Crystal & Symmetry & System & Functional & Cell volume per atom [Å³/atom] \\
\hline
In2GaAlN4 & Imm2 & -1% biaxial strain in the (001) plane & HSE06 & 13.1 \\
MgZn$_{2}$O$_{3}$ & P3m1 & - & LDA & 11.5 \\